First-principles data

We ran DFT-PBE on monoclinic beryllium indium fluoride (Be2InF7) (No. 5) and found that its volume is 13.4 Å³/atom.
When triclinic lithium molybdenum fluoride (LiMoF6) (No. 2) is calculated with r2SCAN+U, the density is 3.53 g/cm³ and the energy above competing phases is -26 meV/atom.
We ran r2SCAN+U on monoclinic magnesium vanadium oxide (Mg4V5O9) (No. 12) and found that its energy of formation is -2.53 eV/atom.
When Na3NiO4 (Pmn21) is calculated with DFT (r2SCAN), the energy of formation is -1.14 eV/atom.
We ran DFT-PBE on trigonal Ti9Sn2B4S5 (No. 156) and found that its shear modulus is 111 GPa and its Young's modulus is 266 GPa.
We ran DFT (r2SCAN) on hexagonal manganese monoselenide (No. 186) and found that its density is 4.44 g/cm³, its energy above competing phases is -201 meV/atom and its cohesive energy is 3.82 eV/atom. Experimentally, MnSe (Fm-3m) has a density of 5.55 g/cm³ (288 K). Experimentally, MnSe (α, Fm-3m) has a cohesive energy of 3.615 eV per atom (298 K, mass spectrometry).
We ran DFT (r2SCAN) on monoclinic Lu4O5S (No. 15) and found that its calculated band gap is 4.18 eV.
When tetragonal ordered Mn2Ga0.5Al0.5 (No. 123) is calculated with DFT-PBEsol, the net moment is 0.00 μB/atom.
We ran DFT-PBE on K2TiTe3 (Cmc21) and found that its energy of formation is -0.90 eV/atom.
When FeCrO2(OH)2 (P21) is calculated with r2SCAN+U, the largest atomic moment is 3.92 μB, the magnetisation is 0.00 T and the lead of parallel spins over the best other order is -99 meV per magnetic atom.
When tetragonal Zn4Ni2GeO8 (No. 139) is calculated with a study of an altermagnet's splitting in HSE06 (with PBEsol's k-mesh correction) (remark: from a coarse k-mesh), the mean altermagnetic splitting in HSE06 is 0.048 eV.
We ran DFT (r2SCAN) on hexagonal dihafnium selenide (No. 194) and found that its density is 11.56 g/cm³, its energy above competing phases is -43 meV/atom, its cohesive energy is 6.02 eV/atom and its states at Fermi level is 0.35 per eV per atom.
We ran r2SCAN+U on Ba2NiIrO6 (C2/m) and found that its energy of formation is -1.99 eV/atom.
When monoclinic potassium manganese palladium bromide (KMnPdBr5) (No. 11) is calculated with r2SCAN+U+rVV10, the largest atomic moment is 4.52 μB, the magnetisation is 0.00 T and the lead of parallel spins over the best other order is -11 meV per magnetic atom.
We ran DFT (r2SCAN) on monoclinic copper hafnium telluride (Cu2HfTe3) (No. 12) and found that its net moment is 0.00 μB/atom.
We ran DFT (r2SCAN) on Na2ZrS3 (C2/m) and found that its net moment is 0.00 μB/atom.
When Ni2Pt3O8 (R-3m) is calculated with DFT (r2SCAN), the net moment is 0.00 μB/atom.
When cubic manganese iron beryllium silicide (MnFeBeSi) (No. 216) (nonmagnetic calculation) is calculated with DFT (r2SCAN), the volume is 9.7 Å³/atom.
When monoclinic sodium thallium lead oxide (NaTlPbO2) (No. 12) is calculated with the learned potential PET-MAD, at its own relaxed structure and not DFT's, the volume, as a learned potential alone relaxes it is 19.77 Å³ per atom, the formation energy, as a learned potential alone relaxes it is -1.188 eV per atom and the energy above rivals, as a learned potential alone relaxes it is -6 meV per atom.
When orthorhombic sodium gold selenide (NaAuSe) (No. 63) is calculated with r2SCAN+rVV10, the net moment is 0.00 μB/atom.
When trigonal cesium copper selenide (CsCu3Se2) (No. 164) is calculated with DFT (r2SCAN), the energy of formation is -0.52 eV/atom.
When orthorhombic lithium copper iron selenide (LiCuFe2Se4) (No. 42) is calculated with DFT (r2SCAN), the largest altermagnetic splitting is 0.27 eV, the mean altermagnetic splitting is 0.073 eV and the lead of the best altermagnetic order over the best other is 6.8 meV per magnetic atom.
When tetragonal magnesium vanadium oxide (Mg4VO5) (No. 87) is calculated with r2SCAN+U, the density is 3.99 g/cm³ and the energy above competing phases is 12 meV/atom.
When Zn2FeRuO6 (R3) is calculated with r2SCAN+U, the calculated least direct gap is 1.33 eV.
When trigonal Sc-Mn-Bi compound ScMnBi2 (No. 164) is calculated with PBE with spin-orbit coupling, self-consistent, the self-consistent anisotropy constant K in PBE is 3.84 MJ/m³ and the self-consistent anisotropy energy per magnetic atom in PBE is 2.487 meV.
When Zr2S3 (P6322) is calculated with DFT-PBE, the volume is 21.1 Å³/atom.
When CaCrSiO5 (C2/c) is calculated with DFT (r2SCAN), the net moment is 0.25 μB/atom.
We ran DD-r2SCANH with spin-orbit coupling on rhombohedral SbOCl5 (No. 146) and found that its excess of the least direct gap over the band gap by DD-r2SCANH is 0.02 eV.
When rock salt thorium nitride is calculated with DFT (r2SCAN), the density is 11.83 g/cm³, the energy above competing phases is -94 meV/atom, the cohesive energy is 7.09 eV/atom and the states at Fermi level is 0.51 per eV per atom. Measurements on it find a density of 11.9 g/cm³ and a cohesive energy of 1426 kJ/mol (heats of formation).
We ran DFT (r2SCAN) on Na2HgTl3Bi2 (Cmmm) and found that its density is 9.38 g/cm³, its energy above competing phases is 59 meV/atom, its cohesive energy is 1.83 eV/atom and its states at Fermi level is 0.45 per eV per atom.
When tetragonal Os-Ga compound OsGa3 (No. 136) is calculated with DFT-PBE, the calculated least direct gap is 0.86 eV.
We ran r2SCAN+rVV10 on tetragonal Rb9Mn2Sb2Cl7 (No. 139) and found that its calculated band gap is 0.97 eV.